{"compound": "γ-CsPbI3", "space_group": "Pnma, #62", "method": "r²SCAN", "ρ_calc [g/cc]": 5.14, "E_hull (compound itself excluded from the hull) [meV/atom]": -19, "cohesive energy per atom [eV atom⁻¹]": 2.66}
{"compound": "TlCrBrCl2", "space_group": "Cmcm", "method": "r²SCAN", "ρ_calc [g/cc]": 4.90, "E_hull (compound itself excluded from the hull) [meV/atom]": -1, "cohesive energy per atom [eV atom⁻¹]": 3.13}
{"compound": "Chevrel MgMo6Se8", "method": "r²SCAN", "ρ_calc [g/cc]": 6.61, "cohesive energy per atom [eV atom⁻¹]": 4.39, "Fermi-level density of states [per eV per atom]": 0.548}
{"compound": "Mg2SBr2", "space_group": "R-3m, #166", "method": "r²SCAN+rVV10", "ρ_calc [g/cc]": 3.54, "E_hull (compound itself excluded from the hull) [meV/atom]": 8, "cohesive energy per atom [eV atom⁻¹]": 3.62}
{"compound": "ordered KI0.75Cl0.25", "space_group": "Pm-3m, #221", "method": "PBE", "ρ_calc [g/cc]": 2.74, "E_hull (compound itself excluded from the hull) [meV/atom]": 31, "cohesive energy per atom [eV atom⁻¹]": 2.70}
{"compound": "Cr2VSe4", "space_group": "P2/m, #10", "method": "r²SCAN", "ρ_calc [g/cc]": 5.69, "E_hull (compound itself excluded from the hull) [meV/atom]": 35, "cohesive energy per atom [eV atom⁻¹]": 3.99, "Fermi-level density of states [per eV per atom]": 0.32}
{"compound": "TaNiIr2", "space_group": "Ama2", "method": "r²SCAN", "ρ_calc [g/cc]": 18.45, "E_hull (compound itself excluded from the hull) [meV/atom]": 31, "cohesive energy per atom [eV atom⁻¹]": 7.30, "Fermi-level density of states [per eV per atom]": 0.64}
{"compound": "Li2MnP", "space_group": "P4/nmm, #129", "method": "r²SCAN", "ρ_calc [g/cc]": 2.33, "E_hull (compound itself excluded from the hull) [meV/atom]": 143, "cohesive energy per atom [eV atom⁻¹]": 2.98, "Fermi-level density of states [per eV per atom]": 0.11}
{"compound": "WRe3B5", "space_group": "P63mc, #186", "method": "PBE", "ρ_calc [g/cc]": 14.19, "E_hull (compound itself excluded from the hull) [meV/atom]": 96, "cohesive energy per atom [eV atom⁻¹]": 7.30, "Fermi-level density of states [per eV per atom]": 0.26}
{"compound": "BaLa2CoS5", "space_group": "I4/mcm, #140", "method": "r²SCAN", "ρ_calc [g/cc]": 4.86, "E_hull (compound itself excluded from the hull) [meV/atom]": -22, "cohesive energy per atom [eV atom⁻¹]": 5.35}
{"compound": "AgCuS", "space_group": "Pnma", "observed": "AgCuS (stromeyerite, Cmcm): density 6.26 g/cm³ (from X-ray cell)", "method": "r²SCAN", "ρ_calc [g/cc]": 6.90, "E_hull (compound itself excluded from the hull) [meV/atom]": 67, "cohesive energy per atom [eV atom⁻¹]": 3.36, "Fermi-level density of states [per eV per atom]": 0.02}
{"compound": "Sr2TaVO6", "space_group": "P4/mbm", "method": "r²SCAN+U", "ρ_calc [g/cc]": 6.72, "E_hull (compound itself excluded from the hull) [meV/atom]": 14}
{"compound": "Sr3Ni3MoF24", "space_group": "R3m, #160", "system": "nonmagnetic calculation", "method": "r²SCAN", "ρ_calc [g/cc]": 3.12, "cohesive energy per atom [eV atom⁻¹]": 4.13}
{"compound": "Tl2Sn2S5", "space_group": "C2/c, #15", "observed": "density 5.73 g/cm³ (X-ray density, X-ray diffraction)", "method": "PBE", "ρ_calc [g/cc]": 5.35, "E_hull (compound itself excluded from the hull) [meV/atom]": 0, "cohesive energy per atom [eV atom⁻¹]": 3.25}
{"compound": "Ti4Nb9", "space_group": "I4/m, #87", "method": "r²SCAN", "ρ_calc [g/cc]": 7.37, "cohesive energy per atom [eV atom⁻¹]": 5.86, "Fermi-level density of states [per eV per atom]": 1.475}
{"compound": "Ag2BaGeS4", "space_group": "I-42m, #121", "observed": "density 4.93 g/cm³ (tetragonal, calculated from X-ray cell)", "method": "r²SCAN", "ρ_calc [g/cc]": 4.85, "E_hull (compound itself excluded from the hull) [meV/atom]": -33, "cohesive energy per atom [eV atom⁻¹]": 3.87}